At the DFT (PBE) level, TiRuO4 (space group Pmn21) (-0.75% uniaxial strain along [001]) (remark: doubtful) shows a near-Fermi-level density of states (DOS, window half-width ≈ 0.4 eV) of 0.429 states/eV per atom and a spin polarization near E$_F$ of -12.31 %.
According to PBE+SOC, monoclinic niobium diantimonide (space group C2/m) has a near-Fermi-level density of states (DOS, window half-width ≈ 0.4 eV) of 0.264 states/eV per atom.
At the DFT (PBEsol) level, monoclinic C$_4$Ge$_3$Si$_5$ (space group Pm) (+2.4% isotropic strain within the (100) plane) shows a near-Fermi-level density of states (DOS, window half-width ≈ 0.4 eV) of 0.169 states/eV per atom.
According to DFT (PBE), delta-molybdenum mononitride (space group P6$_3$mc) (+3.6% strain along the [0001] axis, no transverse cell relaxation) has a near-Fermi-level density of states (DOS, window half-width ≈ 0.4 eV) of 0.439 states/eV per atom.
At the vdW-DF-C09 level, orthorhombic copper(II) selenide (space group Cmcm) (-0.8% isotropic strain within the (001) plane) shows a near-Fermi-level density of states (DOS, window half-width ≈ 0.4 eV) of 0.375 states/eV per atom, an E$_{strained}$ − E$_{unstrained}$ of 1.290 meV per atom and a ⟨σ$_∥$⟩ (tension positive) of -1.562 GPa.
According to vdW-DF-cx, trigonal Nb$_3$O$_9$Pb$_2$Sn (space group P-3m1) (-2% strain applied along the [11-20] axis) has a near-Fermi-level density of states (DOS, window half-width ≈ 0.4 eV) of 0.346 states/eV per atom.
According to DFT (PBE), trigonal Co$_{10}$CuNi (space group P3m1) (-1.6% isotropic strain within the (0001) plane) (remark: doubtful) has a near-Fermi-level density of states (DOS, window half-width ≈ 0.4 eV) of 0.946 states/eV per atom, a spin polarization near E$_F$ of -59.38 % and an E$_{strained}$ − E$_{unstrained}$ of 8.722 meV per atom.
At the DFT (PBE) level, hexagonal Ge$_3$Zr$_5$ (space group P6$_3$/mcm) (+2% strain applied along the [0001] axis) shows a near-Fermi-level density of states (DOS, window half-width ≈ 0.4 eV) of 0.544 states/eV per atom and a uniaxial stress (+ tensile, − compressive) of 4.078 GPa.